Simulation summary

compound	case	functional	remark	result
substrate-free HfO2 film with a thickness of 6 cation layers, cut parallel to the (001) plane of the polar Pca21 crystal	polar axis c, in-plane lattice relaxed, with areas as cut, with 1 × (OH⁻ added on the positive face and H⁺ added on the negative face) per 26 Å² cell	PBEsol on r2SCAN+rVV10 geometries	not checked against measurements	surface energy γ (mean of both faces, relative to the crystal and free H2O at 0 K) 1.2 J m-2; relative energy (references: bulk monoclinic P21/c and free H2O, 0 K) 394.4 meV per cation; parent bulk phase energy with the monoclinic (P21/c) bulk set to zero 60.0 meV per cation
gas-phase reaction CH2CHCCH → CHCHCCH + H	-	PBE0-D3(BJ)	not checked against measurements	molar reaction enthalpy at 298 K 458.7 kJ mol⁻¹; ΔS_rxn (298 K, 1 bar) 120 J/(mol K)
the reaction WOBr* → WBr* + O* on W(110)	-	harmonic transition-state theory on rev-vdW-DF2	this method missed its lab check on barriers; further bonds break past the saddle	log₁₀ of the forward rate constant kf (s⁻¹) at 200 °C 1.5; log₁₀ of the forward rate constant kf (s⁻¹) at 300 °C 3.4; log₁₀ of the forward rate constant kf (s⁻¹) at 400 °C 4.8; log₁₀(k_−1/s⁻¹), reverse step, per site with θ = 1 for each reacting adsorbate, T = 300 °C 4.2
TiN(100) (clean surface)	reaction Ru(tmm)(CO)3 → C7H5O3Ru* + H* (by C-H scission, with the H going to the surface's N; Ru(tmm)(CO)3 = tricarbonyl(trimethylenemethane)ruthenium), 1.16 nm² of surface per supercell	optB88-vdW//r2SCAN+rVV10	r2SCAN+rVV10 missed its lab check on barriers	activation energy from the adsorbed state 1.75 eV; ETS relative to the separated reactants 0.49 eV
SiO2(101) (α-cristobalite, 4.9 single silanols/nm²)	reaction O-H* + SiH3(NSi2H6) → O-SiH2(NSi2H6)* + H2 (first ligand exchange), simulation box cross-sectional area: 1.63 nm2	transition-state theory on RPBE//r2SCAN+rVV10	r2SCAN+rVV10 missed its lab check on barriers	log10 of the reaction rate per free site (s⁻¹) from the gas phase at 1 Torr and 100 °C -25.6; log10 of the reaction rate per free site (s⁻¹) from the gas phase at 1 Torr and 200 °C -20.3; log10 of the reaction rate per free site (s⁻¹) from the gas phase at 1 Torr and 300 °C -16.8; log10 of the reaction rate per free site (s⁻¹) from the gas phase at 1 Torr and 400 °C -14.3
aqueous conversion of [Co(NO3)(OH)(H2O)4] (octahedral, quartet, ligand bound by 1 O) to [Co(NO3)(OH)(H2O)3] (octahedral, quartet, ligand bound by 2 O)	balanced by liquid water; ligand, in any protonation state: nitrate	LC-ωPBE-D3(BJ)/SMD//B3LYP-D4 with no outer waters	not checked against measurements	ΔG⦵ at 25 °C -9.8 kJ mol⁻¹
amorphous GaZnO_x (Ga/Zn = 5/1)	Ga atom (bonded to 4 O; 3.51 Å from the defect) at an O vacancy holding one H (charge +1; as H on metal; the missing O was bonded to 2 Ga and 2 Zn; nearest metals Ga at 1.9 Å, Zn at 2.0 Å, Zn at 2.3 Å, Ga at 2.4 Å and Ga at 3.2 Å)	HSE06 on r2SCAN geometries	such values missed their lab check; a learned potential made the glass	⁷¹Ga quadrupole coupling constant (C_Q) 15.6 MHz
pair of neutral Fe and Br atoms in vacuum	in the lowest electronic state located	scalar-relativistic r2SCAN	-	highest occupied one-electron energy level at an internuclear separation of 1.2 Å -5.41 eV; highest occupied one-electron energy level at an internuclear separation of 1.3 Å -5.30 eV; highest occupied one-electron energy level at an internuclear separation of 1.4 Å -4.86 eV; highest occupied one-electron energy level at an internuclear separation of 1.5 Å -4.58 eV; highest occupied one-electron energy level at an internuclear separation of 1.6 Å -4.42 eV; highest occupied one-electron energy level at an internuclear separation of 1.8 Å -4.29 eV
gas-phase reaction In(NMe2)2 → In(NMe2) + NMe2	-	PBE0-D3(BJ)	not checked against measurements	bond dissociation energy at 298 K (as an enthalpy) 62.7 kJ mol⁻¹; ΔS_rxn at 298 K and 1 bar 165 J/(mol K)
CoSi(100) slab with one C atom substituted at the Co site 3.0 Å below its Co/Si-terminated surface	off-site relaxation of C	RPBE on rescaled rev-vdW-DF2 geometries	the same calculation in rev-vdW-DF2 missed its lab check on pure metals; the clean slab may be magnetic; metastable, as the impurity lies lower away from the site	substitution energy E_sub with μ_C = E(CH4) − 2 E(H2) in the gas phase and μ_Co from FM bulk Co 4.90 eV
elementary step cyclo[C(CC)CHCHC(CH2)CHCH]* → cyclo[C(CC)CHCHC(CH)CHCH]* + H* on the Ru(0001) surface	-	harmonic transition-state theory on optB88-vdW//rev-vdW-DF2	the same calculation in rev-vdW-DF2 missed its lab check on barriers	log₁₀ of the forward rate constant kf (s⁻¹) at 200 °C 6.5; log₁₀ of the forward rate constant kf (s⁻¹) at 300 °C 7.6; log₁₀ of the forward rate constant kf (s⁻¹) at 400 °C 8.4; log₁₀(k_−1/s⁻¹), reverse step, per site with θ = 1 for each reacting adsorbate, T = 300 °C 7.7
NF3 on the 0.5 ML threefold-O (2×1) precovered Mo(110) surface	associative (non-dissociative) adsorption at 0.89 nm⁻²	vdW-DF2	not checked against measurements; at best metastable, as a reacted form is lower in r2SCAN+rVV10	E_slab+ads − E_slab − E_ads,free -0.20 eV